We ran LAK on monoclinic Ag$_3$CaSrBaO$_6$ in Cm (remark: doubtful: it includes the strain energy of another functional's geometry) and found that its ΔH$_{mix}$ relative to BaSr$_2$Ag$_3$O$_6$ (C2/m) and BaCa$_2$Ag$_3$O$_6$ (C2/m) is 0.337 meV atom⁻¹.